Calculated properties

Si(110) slab with H atoms on the remaining surface sites, band of the umbrella of CH3 bonded to Ge (one mode per cell) at the reacting site before the step CH3* + H* → CH4(g) (at two bonded surface atoms (Ge-CH3 and Ge-H)), cell area 1.3 nm²
functional: rev-vdW-DF2
harmonic frequency ω: 1203 1/cm

h-BN (P63/mmc, No. 194), vacancy-N pair (Vac(B)–N(B)), at the measured lattice, charge -2, spin 1/2, about C1 symmetry, nucleus: N with 3 N at 1.29 to 1.42 Å, part of the defect and with the most spin
functional: HSE06
site-projected net spin of p character (PAW sphere): 0.303 electrons

free-standing Hf0.5Zr0.5O2 slab (parent phase: polar orthorhombic Pca21, orientation: (001), cation layers: 6), c-axis polar, Hf and Zr planes alternating, (1×2) cell, 2 OH⁻ adsorbed at the positive polar face and 2 H⁺ at the negative polar face, 1 Zn substituted for Hf and 1 O vacancy in each 53 Å² cell, dopants in the first cation layer of the negative polar face
functional: LDA on r2SCAN+rVV10 geometries
remark: not checked against measurements; includes a lasting rearrangement of the host
incorporation energy of Zn from wurtzite ZnO, with monoclinic HfO2 as by-product: -0.298 eV per Zn

HfO2(-111) (monoclinic, hydroxylated, terminal OH 2.3/nm², bridging OH 2.3/nm²), band of the O-H stretch of hydrogen-bonded OH bonded to two Hf (the higher in wavenumber of 2 such; one mode per cell) at the reacting site after the step O-H* + Si(nPr)Cl3 → O-Si(nPr)Cl2* + HCl, cell area 1.3 nm²
functional: PBEsol
remark: not checked against measurements; the product may have lower forms; rough, from few k-points
integrated IR absorption intensity per cell, summed over both in-plane polarisations: 1600 km/mol

2H-MoS2, C dopant on a S site (C(S)), total magnetic moment 0 μB for q = 0 and 1 μB for q = -1
functional: HSE06
remark: such barriers missed their lab check, and real ones can be far lower
classical activation energy for electron capture at charge 0, from the CC diagram: 0.10 eV
activation barrier for capture of an electron at charge 0, Marcus model: 0.49 eV
classical barrier for hole capture at charge state -1 (configuration-coordinate diagram): 1.32 eV
Marcus activation energy for hole capture by the defect in charge state -1: 0.27 eV

amorphous ternary oxide containing indium and gallium in a mole ratio of 2 to 1, O atom (neighbours Ga at 2.02 Å (which has 5 O), Ga at 2.02 Å (5 O), In at 2.11 Å (5 O), In at 2.36 Å (6 O); 3.03 Å from the defect) at an O vacancy (charge 0; the missing O was bonded to 2 In and 2 Ga; nearest metals In at 1.8 Å, Ga at 1.8 Å, In at 2.1 Å, Ga at 2.3 Å and Ga at 3.7 Å), 1 eV broadening, energies calibrated against the measured ZnO peak
functional: r2SCAN with half a core hole
remark: such values missed their lab check; a learned potential made the glass
O K-edge absorption threshold (taken at a cross-section of 0.25 Mb): 531.53 eV
O K-edge XAS centroid (528–548 eV): 538.72 eV
O K-edge XAS peak position (1st of 3 peaks): 533.3 eV
hν at the 2nd of 3 O K-edge absorption maxima: 535.0 eV
oxygen K-edge NEXAFS peak position (3rd peak out of 3): 539.9 eV

wurtzite AlN, Hf-C pair (Hf(Al)–C(N)), charge 0, atom: Al with 3 N at 1.90 to 1.91 Å and 1 C at 1.92 Å, 1.9 Å from the defect
functional: r2SCAN ΔSCF
remark: such values missed their lab check, which had only other elements
change in aluminum 2p binding energy from its perfect-crystal value: -0.60 eV
initial-state component of the aluminum 2p XPS chemical shift, referenced to the defect-free host: -0.44 eV
core-hole screening component of the aluminum 2p XPS chemical shift vs. the defect-free crystal: -0.16 eV

N1 Nb1 (Fm-3m, No. 225), (110)[1-10] shear superimposed on a constant hydrostatic tensile stress of 2 GPa, other stress components relaxed, stress and strain relative to the hydrostatic state
functional: r2SCAN
remark: in r2SCAN the structure is unstable, or nearly so, even before it's strained
true shear stress τ at γ = 1.4%: 3.72 GPa
true shear stress τ at γ = 3.5%: 8.72 GPa
true shear stress τ at γ = 7%: 16.1 GPa
true shear stress τ at γ = 10.5%: 21.5 GPa
true shear stress τ at γ = 14%: 24.1 GPa
true shear stress τ at γ = 17.5%: 24.5 GPa

amorphous SiO2 with 4.1 OH per nm², band of the O-H stretch of hydrogen-bonded OH bonded to Si (the lower in wavenumber of 2 such; one mode per cell) at the reacting site before the step O-H* + Si(nPr)(OMe)3 → O-Si(OMe)3* + C3H8, 1.5 nm² cell
functional: r2SCAN+rVV10
remark: such values missed their lab check in r2SCAN+rVV10; one small patch, and a learned potential made the glass
harmonic frequency ω: 3443 1/cm
ν̃_harm with H replaced by ²H: 2510 1/cm

gas-phase ion-pair formation e⁻ + Zr(OMe)4(PH3) → Zr(OMe)3(PH3)⁺ + OCH3⁻ + e⁻
functional: B2GP-PLYP-D3(BJ)//ωB97X-D3(BJ)
remark: not checked against measurements
thermodynamic threshold (T = 0 K): 7.81 eV

bare Mo(110) substrate, ordered monolayer of C6H6O (R-OH → RO* + ½ H2, R = phenyl), molecular coverage 4.77 nm⁻², 2 per periodic cell
functional: r2SCAN+rVV10 on rev-vdW-DF2 geometries
remark: this kind of calculation missed its lab check; such changes were mostly too negative
work function shift relative to the uncoated surface: -1.60 eV

amorphous ternary oxide containing indium and gallium in a mole ratio of 1 to 5, Ga atom (bonded to 4 O; 3.14 Å from the defect) at an O vacancy with one H 4.1 Å away (charge +1; as H on metal; the missing O was bonded to 3 Ga; the metals nearest to the vacant site are Ga at 2.2 Å, Ga at 2.6 Å, Ga at 2.9 Å, Ga at 3.1 Å and Ga at 3.1 Å)
functional: LAK on r2SCAN geometries
remark: such values missed their lab check; a learned potential made the glass
nuclear quadrupole coupling constant C_Q of ⁷¹Ga: 19.0 MHz

HfZrO4 (Pc), vacancy of O next to interstitial H, on the O site with 2 Hf + 2 Zr neighbours at a mean 2.19 Å, net spin 1 μB at charge 0 and 0 μB at charge -1, in a metastable form at charge 0
functional: r2SCAN
remark: one charge is never the lowest (negative U); one vibration describes it poorly; such values missed their lab check
S_HR in charge state 0, from the geometry of charge state -1: 25
effective vibrational energy ħΩ of the charge 0 state along the 0/-1 configuration coordinate: 33 meV
S_HR in charge state -1, from the geometry of charge state 0: 19
effective vibrational energy ħΩ of the charge -1 state along the 0/-1 configuration coordinate: 32 meV

bare Ir(111) substrate, ordered monolayer of the carboxylic acid C9H18O2 (R-COOH → RCOO* + ½ H2, R = octyl)
functional: r2SCAN+rVV10 on rev-vdW-DF2 geometries
remark: not checked against measurements; a thicker slab probably binds a little more strongly; a small difference, which magnifies errors
incremental reaction energy per added molecule (3.93 → 4.49 nm⁻², negative if exothermic): -1.5 eV
incremental reaction energy per added molecule (4.49 → 5.24 nm⁻², negative if exothermic): -1.4 eV

gaseous SbOBr3, name: tribromooxoantimony
functional: binary-encounter-Bethe (BEB) theory on G0W0 levels//ωB97X-D3(BJ)
remark: not checked against measurements
electron collisional ionisation rate coefficient in a Maxwellian plasma with kT_e = 2 eV: 4e-16 m³/s
electron collisional ionisation rate coefficient in a Maxwellian plasma with kT_e = 3 eV: 3.7e-15 m³/s
electron collisional ionisation rate coefficient in a Maxwellian plasma with kT_e = 5 eV: 2.5e-14 m³/s
electron collisional ionisation rate coefficient in a Maxwellian plasma with kT_e = 10 eV: 1.3e-13 m³/s

amorphous In-Ga oxide (In:Ga = 3:1), In atom (bonded to 5 O at 2.05 to 2.14 Å), defect-free, quenched sample 8
functional: HSE06 on r2SCAN geometries
remark: such values missed their lab check, which had only other elements; a learned potential made the glass
QCC C_Q for In-115: -108 MHz

amorphous Ga-Zn oxide (Ga:Zn = 1:5), O atom (neighbours Zn at 1.97 Å (which has 4 O), Zn at 2.00 Å (3 O), Zn at 2.06 Å (4 O), Zn at 2.16 Å (4 O); 1.76 Å from the defect) at an O vacancy holding one H (charge -1; as H on metal; the missing O was bonded to 1 Ga and 3 Zn; nearest metals Ga at 1.7 Å, Zn at 1.8 Å, Zn at 2.3 Å, Zn at 2.6 Å and Zn at 3.1 Å)
functional: LAK ΔSCF on r2SCAN geometries
remark: not checked against measurements; a learned potential made the glass; it may ionize in a larger cell; metals trap two of the electrons, and in HSE06 such forms are almost never as stable as charge +1; without the cell's charged background, about 0.2 eV higher per unit of positive charge
ΔE_B(O 1s) with respect to the pristine-film O average: -0.90 eV

gaseous AlF(OH)2, name: fluorodihydroxoaluminium
functional: binary-encounter-Bethe (BEB) theory on Hartree-Fock orbitals with an ωB97M-V threshold
remark: this method missed its lab check
peak total electron-impact ionisation cross-section: 6.58 Å²

beta-Ga2O3 (C2/m), N on O's site next to a vacancy of O, on the O site with 3 Ga neighbours at a mean 1.91 Å and the O site with 4 Ga neighbours at a mean 2.01 Å, net spin 1 μB at charge 0 and 0 μB at charge -1, in a metastable form at charge -1
functional: r2SCAN
remark: one charge is never the lowest (negative U); such barriers missed their lab check, and real ones can be far lower
classical activation energy for electron capture at charge 0, from the CC diagram: 0.05 eV
activation barrier for capture of an electron at charge 0, Marcus model: 0.05 eV

amorphous Zn2SiO4, reaction Zn-O + HF → Zn-F + H-O of one molecule with one Zn-O bond, at one 2.01 Å bond picked for a low transition state, with the attacked Zn bonded to 4 O, and the leaving O to 1 Si and 3 Zn at angles of 106°, 112° and 113° to the bond
functional: r2SCAN on r2SCAN+rVV10 geometries
remark: the same calculation in r2SCAN+rVV10 missed its lab check on reaction energies; a learned potential made the glass; other bonds change too; the search is unsure in glasses with a metal; the molecule falls apart with no barrier; includes a lasting rearrangement of the glass
energy change on reaction, starting from the free gas and the gas-free glass (negative when favoured): -0.97 eV

adsorbate-free Ru(0001), band of the antisymmetric Ru-N stretch of N bonded to C and three Ru (2 modes per cell) at the reacting site after the step NMe2* → NMe* + CH3* (earlier: NMe2 is adsorbed alone), cell area 1.0 nm²
functional: PBEsol
remark: such values missed their lab check in r2SCAN+rVV10; the product may have lower forms
mean harmonic wavenumber weighted by IR intensity: 473 1/cm

single F-for-O substitution in amorphous-phase InGaZnO4, on the oxygen site formerly bound to gallium at 1.90 Å, zinc at 2.13 Å and indium at 2.18 and 2.25 Å
functional: HSE06
remark: a learned potential made the glass; not checked against measurements; one site in one model
Fermi level, counted upwards from the conduction band minimum, at which the ion takes two electrons and parts into a neutral O vacancy and a distant ion (charge +1): 0.64 eV

hafnium at the coincidence interface joining the (111) face of copper to the tantalum-terminated (0001) face of trigonal Ta2N, 1 solute per 0.72 nm², 13:9 surface unit cell match, twist angle 13.9°, Ta2N strain -1.2% and -1.2%
functional: PBEsol
remark: the same calculation in r2SCAN missed its lab check; an idealized interface, with no sites tried inside the Ta2N; the conductor would break within itself first
Δ(2γ_int) per solute atom in the Rice-Wang model, solute on the Ta2N fracture surface (negative = embrittling): 0.73 eV

amorphous ternary oxide containing indium and zinc in a mole ratio of 2 to 1, O atom (neighbours Zn at 1.97 Å (which has 4 O), Zn at 2.08 Å (4 O), In at 2.12 Å (5 O), In at 2.23 Å (6 O)), sample 6, generated by quenching, no defect introduced, smeared by 1 eV, energy axis anchored to the peak position measured for ZnO
functional: r2SCAN with half a core hole
remark: such values missed their lab check; a learned potential made the glass
O K-edge absorption threshold (taken at a cross-section of 0.25 Mb): 531.49 eV
O K-edge XAS centroid (528–548 eV): 538.57 eV
O K-edge XAS peak position (1st of 3 peaks): 534.2 eV
hν at the 2nd of 3 O K-edge absorption maxima: 536.4 eV
oxygen K-edge NEXAFS peak position (3rd peak out of 3): 545.9 eV